First-principles data

α-quartz SiO2, copper on the silicon site (Cu_Si), charge -1, spin 1, about C2 symmetry, nucleus: O with 1 Si at 1.58 Å and 1 Cu at 1.81 Å, 1.81 Å from the atom with the most spin, mean of 2 alike by r²SCAN on HSE06 geometries -> electric quadrupole interaction constant eQV_zz/h of O-17 -3.47 MHz, Voronoi spin population of the atom 0.171 electrons
monoclinic HfO2 in P21/c, vacancy of Hf next to a vacancy of O, charge -1, spin 1/2, on the O site with 3 Hf at a mean 2.08 Å, about C1 symmetry, nucleus: O with 3 Hf at 2.04 to 2.11 Å, 2.55 Å from the atom with the most spin by hybrid DFT (HSE06) (remark: this charge is never the stable one; the sign means little, as η is near 1) -> electric quadrupole interaction constant eQV_zz/h of O-17 -0.83 MHz, quadrupole asymmetry parameter 0.99